DFT results

crystal & symmetry & system & functional & CBM effective mass [mₑ] \\
\hline
InAlO3 & R3c & - & PBEsol & 0.28 \\
TiSiO$_4$ & F$\bar{4}$3m & at p = 6 GPa & PBE & 3.31 \\